Computed values

[HSE06] ScMoN3 (Ama2, No. 40): formation enthalpy = -0.84 eV atom⁻¹
[PET-MAD-S 1.6+D3(BJ) (machine-learned potential)] Sc2AlN3 (Immm, No. 71), uniaxial [001] strain of -1%: strain energy E_s = 1.458 meV atom⁻¹, uniaxial stress (+ tensile, − compressive) = -4.668 GPa
[mBEEF] ScPd2Zn3 (P4mm): calculated E_gap = 0.00 eV
[r2SCAN+rVV10] Re2S2SeTe (P3m1, No. 156): formation enthalpy = -0.11 eV atom⁻¹
[r²SCAN] Pb2Sn2SeTe3 (R3m, No. 160), under biaxial strain of -1% in the (0001) plane: mean atomic volume = 32.2 Å3/atom
[HSE06] In3Ga3Sb4As2 (P3m1, No. 156) (remark: doubtful: it includes the strain energy of another functional's geometry): formation enthalpy = -0.23 eV atom⁻¹
[r2SCAN+rVV10] W4SeTe7 (Cm, No. 8), uniaxial [001] strain of -1.6%: mean atomic volume = 24.8 Å3/atom
[HSE06] Ge2SiN4 (R3m, No. 160): calculated smallest valence-to-conduction band gap at the same k-point = 3.301 eV
[r²SCAN] TiPtCu (P4/nmm, No. 129): bulk resistivity × MFP, c direction = 23.58 10⁻¹⁶ Ω m²
[r²SCAN] Mg5ZnO6 (P-3m1, No. 164): mean atomic volume = 9.3 Å3/atom
[GGA-PBEsol] TlHBr2 (I4/mcm, No. 140): electron effective mass m* = 0.27 m0
[PET-MAD-S 1.6 (machine-learned potential)] ZnAgGaTe3 (Cm, No. 8): B_0 = 45 GPa
[PET-OMAD-S (machine-learned potential)] LiBeP (F-43m, No. 216): isotropic aggregate V_P = 9.304 km/s, shear sound speed (polycrystalline) = 5.780 km/s, elastic-constant Debye temperature T_D = 814.0 K
[LDA] GaAlBAs3 (C2221, No. 20): mean atomic volume = 18.8 Å3/atom
[PET-OMAD-S (machine-learned potential)] pyrite-type PdAs2: Poisson's ratio (Voigt–Reuss–Hill average) = 0.300, isotropic aggregate V_P = 4.934 km/s, shear sound speed (polycrystalline) = 2.638 km/s, elastic-constant Debye temperature T_D = 335.1 K
[AM05] Mn3HgSe2Te2 (P3m1, No. 156) (remark: not the ground state): density of electronic states g(E) within roughly 0.2 eV on either side of the Fermi level = 0.337 states/eV per atom, spin polarization ratio near the Fermi energy = -74.13 %, largest on-site spin moment = 4.328 Bohr magnetons